[Eliashberg theory (on r²SCAN's linear response, with PBEsol's spin-orbit correction)] Mg4RhPt6As6 (Im-3m), spin-orbit: if heavy: isotropic Eliashberg T_c = 3.6 K, superconducting transition temperature from anisotropic Eliashberg theory in r2SCAN, including any correction for spin-orbit coupling = 4.0 K, electron-phonon coupling constant = 0.84, logarithmic average phonon frequency ω_log in r2SCAN, including any spin-orbit correction = 8.0 meV, electronic heat capacity coefficient calculated with r2SCAN, after any correction for spin-orbit interaction = 24.44 mJ/(mol K²), r2SCAN London penetration depth λ_L in the clean limit, including any SOC correction = 97 nm
[isotropic Eliashberg theory in r²SCAN] MgAl2Si2 (P-3m1, no. 164), spin-orbit: if heavy: isotropic Eliashberg T_c = 0.0 K
[isotropic Eliashberg theory in r²SCAN] Sc2NbC2Se (P-3m1), spin-orbit: if heavy: isotropic Eliashberg T_c = 1.3 K
[Eliashberg theory (on r²SCAN's linear response, with PBEsol's spin-orbit correction)] Cu3TeS2 (Imm2), spin-orbit: if heavy: isotropic Eliashberg T_c = 2.3 K, superconducting transition temperature from anisotropic Eliashberg theory in r2SCAN, including any correction for spin-orbit coupling = 2.4 K, electron-phonon coupling constant = 0.67, logarithmic average phonon frequency ω_log in r2SCAN, including any spin-orbit correction = 10.0 meV, electronic heat capacity coefficient calculated with r2SCAN, after any correction for spin-orbit interaction = 18.90 mJ/(mol K²), r2SCAN London penetration depth λ_L in the clean limit, including any SOC correction = 57 nm